Simulation summary

With DFT (r2SCAN), we obtain for In6SnBi [P4/mmm] a states at the Fermi level of 0.47 per eV per atom.
With r²SCAN+rVV10, we obtain for the strontium bismuth oxide Sr3Bi2O [Pbam] a states at the Fermi level of 0.050 per eV per atom.
Calculations on VPt6In intermetallic [P4/mmm] with DFT (r2SCAN) yield a states at the Fermi level of 0.64 per eV per atom.
Calculations on ScZr3Zn8 intermetallic [P3m1] with DFT (r2SCAN) yield a states at the Fermi level of 0.53 per eV per atom.
With DFT (r2SCAN), we obtain for the yttrium tantalum chromium carbide YTa2CrC4 [Cmcm] a states at the Fermi level of 0.25 per eV per atom.
Calculations on Ba2Rh5Sn4 intermetallic [Fmmm] with DFT (r2SCAN) yield a states at the Fermi level of 0.51 per eV per atom.
With DFT (r2SCAN), we obtain for bct Sn [I4/mmm] a states at the Fermi level of 0.51 per eV per atom.
Calculations on La3MgNi8 intermetallic [R3m] with DFT (r2SCAN) yield a states at the Fermi level of 0.51 per eV per atom.
With DFT (r2SCAN), we obtain for the calcium yttrium sulfide CaY5S6 [C2/m] a states at the Fermi level of 0.38 per eV per atom.
With DFT (r2SCAN), we obtain for Sc3TiPt4 [I4/mmm] a states at the Fermi level of 0.76 per eV per atom.
Calculations on CoIr intermetallic [Cm] with DFT (r2SCAN) yield a states at the Fermi level of 0.89 per eV per atom.
Calculations on the tungsten molybdenum cobalt phosphide WMoCo2P4 [P-6m2] with DFT (r2SCAN) yield a states at the Fermi level of 0.46 per eV per atom.
With DFT (r2SCAN), we obtain for Ca3Ag5 intermetallic [P-62m] a states at the Fermi level of 0.34 per eV per atom.
Calculations on ordered RhGa0.5Al0.5 [Pmma] with DFT (r2SCAN) yield a states at the Fermi level of 0.27 per eV per atom.
With DFT (r2SCAN), we obtain for Sr2Al3Sn [R-3m] a states at the Fermi level of 0.43 per eV per atom.
Calculations on the calcium ruthenium zinc boride CaRu2Zn2B [P4/mmm] with DFT (r2SCAN) yield a states at the Fermi level of 0.63 per eV per atom.
Calculations on Ca3In12Ga intermetallic [P4/mmm] with DFT (r2SCAN) yield a states at the Fermi level of 0.38 per eV per atom.
Calculations on Cr3Se8 [R-3] with DFT (r2SCAN) yield a states at the Fermi level of 0.026 per eV per atom.
Calculations on Nb6Co16Si7 G phase with DFT (r2SCAN) yield a states at the Fermi level of 0.63 per eV per atom.
With DFT (r2SCAN), we obtain for BaZnGa intermetallic [C2/m] a states at the Fermi level of 0.53 per eV per atom.
Calculations on K3Cu2PdBr9 [P-3m1] with r²SCAN+U+rVV10 yield a states at the Fermi level of 0.24 per eV per atom.
Calculations on Zr5AlPb2 intermetallic [I4/mcm] with DFT (r2SCAN) yield a states at the Fermi level of 0.85 per eV per atom.
With DFT (r2SCAN), we obtain for Ba2Ag4Sn3Sb [P-4m2] a states at the Fermi level of 0.49 per eV per atom.
Calculations on the erbium molybdenum boride ErMoB3 [P2_1/m] with DFT (r2SCAN) yield a states at the Fermi level of 0.20 per eV per atom.
With DFT (r2SCAN), we obtain for Sc3Rh3Ge2Si [P-62m] a states at the Fermi level of 0.33 per eV per atom.
Calculations on the scandium iron boride ScFe3B4 [Cmcm] with DFT (r2SCAN) yield a states at the Fermi level of 0.29 per eV per atom.
With r²SCAN+rVV10, we obtain for Sn2AsTe [R-3m] a states at the Fermi level of 0.54 per eV per atom.
With DFT (r2SCAN), we obtain for ZrRhGa intermetallic [P-62m] a states at the Fermi level of 0.59 per eV per atom.
Calculations on BaMgSn3 intermetallic [I-4m2] with DFT (r2SCAN) yield a states at the Fermi level of 0.25 per eV per atom.
Calculations on Mg5Pd6As [Cmmm] with DFT (r2SCAN) yield a states at the Fermi level of 0.36 per eV per atom.
With DFT (r2SCAN), we obtain for Cu2AsSe2S [Cmc21] a states at the Fermi level of 0.56 per eV per atom.
Calculations on BaSr2Zn3 [P4/mmm] with DFT (r2SCAN) yield a states at the Fermi level of 0.65 per eV per atom.